Calculated properties

* WO2Cl2/(CH3)3CNH2 thermal ALD process for W on W(110), doses: 10 Pa for 2 s then 100 Pa for 10 s, with 5 s purges: a mean-field microkinetic model on r2SCAN+rVV10//rev-vdW-DF2 (worse than guessing on published processes) (remark: this model missed its lab check; saturation is unsure, as dense layers rebuild the surface; no growth of W; that may be false, as this functional puts deposition too far uphill) net W atom uptake per ALD cycle at 100 °C 0.00 atoms/nm², net W atom uptake per ALD cycle at 200 °C 0.00 atoms/nm², net W atom uptake per ALD cycle at 300 °C 0.00 atoms/nm², net W atom uptake per ALD cycle at 400 °C 0.00 atoms/nm²